DFT results

With PET-MAD, by classical dynamics, we obtain for Zr3O3N2 (P-1) (temperature: 1200) a mean linear thermal expansion from 300 K to 1200 K in dynamics under a universal potential of 6.8 10⁻⁶/K.